Calculated properties

InZn2Sb2 (I4/mmm, No. 139), (110) biaxial strain, ε = +2.4%
functional: HSE06 hybrid DFT
calculated band gap: 0.00 eV

Pt2CoMo (Pmm2, No. 25), AFM ↑↑↓↓
functional: WC
calculated band gap: 0.00 eV

ZnV4C2As (P-6m2, No. 187), uniaxial strain ∥ [11-20]: +0.75%
functional: HSE12s
calculated band gap: 0.00 eV

vanadyl phosphate (VPO5) (P4/nmm, No. 129)
functional: HSE06+D3
calculated band gap: 3.07 eV

Pb3HgTe4 (P4/mmm)
functional: SCAN
calculated band gap: 0.00 eV

HgCdMg4S6 (P1, No. 1), using the Mg4CdHgSe6 cell parameters
functional: WC
calculated band gap: 1.56 eV

Ga7N2P5 (I-4m2, No. 119), uniaxial strain ∥ [001]: +0.75%
functional: DFT (PBEsol)
calculated band gap: 0.32 eV

Y3Se4 (R-3m, No. 166)
functional: SOGGA
calculated band gap: 0.00 eV

SrLa2TiO6 (R-3)
functional: DFT (PBEsol)
calculated band gap: 3.10 eV

ordered Si0.75Ge0.25O2 (Immm, No. 71)
functional: HSE06 hybrid DFT
calculated band gap: 6.08 eV

IrMgRbCl6 (P312, No. 149)
functional: HSE06 hybrid DFT
calculated band gap: 3.90 eV

Au2Pd2AgNi (P3m1, No. 156)
functional: HSE06 hybrid DFT
calculated band gap: 0.00 eV

indium(I) selenide (In2Se) (Fmm2, No. 42), pressurized to 6 GPa
functional: r2SCAN meta-GGA
calculated band gap: 0.00 eV

Ti3SbO2 (P-3m1, No. 164), pressurized to 9 GPa
functional: HSE06 hybrid DFT
calculated band gap: 0.00 eV

ordered Mg0.6Hg0.4Se (I-4m2, No. 119), biaxially strained by +1.5% in the (001) plane, cell otherwise fixed
functional: DFT (PBEsol)
calculated band gap: 0.52 eV

MoTi3N4 (R-3m, No. 166), (0001) biaxial strain, ε = +3%
functional: DFT (PBEsol)
calculated band gap: 0.00 eV

C5H10N2O6 (P2_1, No. 4), pressurized to 8 GPa
functional: HSE06+D3(BJ)
calculated band gap: 6.44 eV

Au2Lu (P6/mmm, No. 191)
functional: DFT (PBEsol)
calculated band gap: 0.00 eV

GaBN2 (P-6m2, No. 187)
functional: QSGW
calculated band gap: 4.12 eV

europium hydride chloride (EuHCl) (P4/nmm, No. 129), uniaxial strain ∥ [110]: +1%
functional: HSE06 hybrid DFT
calculated band gap: 1.99 eV

Ag2Pd5Te (I4mm, No. 107), uniaxial strain ∥ [001]: -2.4%
functional: HSE06 hybrid DFT
calculated band gap: 0.00 eV

Ni2YbO4 (C2/m, No. 12)
functional: HSE06 hybrid DFT
remark: 4f levels left out
calculated band gap: 0.00 eV

Fe2Sr3O4Br2 (I4/mmm, No. 139), using the Sr3Fe2O4Cl2 cell parameters
functional: HSE06 hybrid DFT
remark: doubtful: the run may have ended in a false, metastable or unconverged electronic or spin state
calculated band gap: 0.00 eV

lutetium dicarbide (LuC2) (C2/c, No. 15)
functional: HSE12s
calculated band gap: 0.00 eV
expt.: LuC2 (I4/mmm): band gap = 0 eV (a metal, no gap)

C12H14Ru (P2_12_12_1, No. 19), pressurized to 4.5 GPa
functional: DFT-LDA
calculated band gap: 2.83 eV

InGeTe3 (P-31m)
functional: N12-SX
calculated band gap: 1.02 eV

CdMoSr2O6 (Fm-3m, No. 225)
functional: DFT (PBEsol)
calculated band gap: 2.13 eV

CrTiHf2N4 (Cmmm, No. 65)
functional: DFT (PBEsol)
calculated band gap: 0.00 eV

Ti3NiS6 (R-3), +1.6% biaxial strain in the (0001) plane, other dimensions held
functional: DFT (PBEsol)
calculated band gap: 0.00 eV
expt.: unstrained Ni0.3333TiS2 (alloy): band gap = 0 eV (a metal, no gap)

ZnCu2Ca2 (Immm, No. 71), using the Ca2Ru2Zn cell parameters
functional: HSE06 hybrid DFT
calculated band gap: 0.00 eV

Sn2Pb3MgS6 (P3m1, No. 156), biaxially strained by -1.5% in the (0001) plane, cell otherwise fixed
functional: HSE06 hybrid DFT
remark: doubtful: so small a gap may close between the k-points
calculated band gap: 0.07 eV

CsLiZrF6 (P312), -3% biaxial strain in the (0001) plane
functional: revTPSS
calculated band gap: 7.32 eV